Compound	System	Theory	Remark	Initial-state term of ΔEB(O 1s) relative to the substrate line [eV]
(101) face of alpha-cristobalite SiO₂ carrying 4.9 hydroxyls per square nanometre as single silanols	O atom (in C10H10O3Sc; bonded to C and O; accepting an H bond from O; one of 2 alike) of the adsorbed product of the step O-Sc(C5H5)2* + O3 → O-Sc(C5H5)(C5H5O3)* (earlier: ScCp3 binds at O-H and loses Cp as CpH), θ = 0.61 nm⁻²	r2SCAN ΔSCF on r2SCAN+rVV10 geometries	its lab check passed, but had no case like this; the product may have lower forms	1.64
fluorinated (-111) surface of monoclinic HfO₂ with 18.3 F atoms per nm²	O atom (bonded to C, and to Hf of the surface) of intact adsorbed dicobalt hexacarbonyl tert-butylacetylene, θ = 0.76 nm⁻²	r2SCAN ΔSCF on r2SCAN+rVV10 geometries	its lab check passed, but had no case like this; the surface is metastable, as it has a lower form; a bond of the surface opens	1.41